Calculated properties

With r²SCAN+D3(BJ), we obtain for V$_{2}$Pt$_{3}$Se$_{5}$Te$_{5}$ in Cm a mean density of states in a window of roughly ±0.4 eV centred on E$_{F}$ of 0.381 states/eV per atom, a spin polarization P close to the Fermi level of 44.69 % and a maximum spin magnetic moment on a single atom of 1.497 μ_B.

Calculations on a neutral selenium vacancy (next to 2 Cd and 4 Sn) in Cd$_{3}$SnSe$_{4}$ in P4/mmm (32-atom simulation cell) with DFT-r2SCAN yield a mean density of states in a window of roughly ±0.4 eV centred on E$_{F}$ of 0.143 states/eV per atom.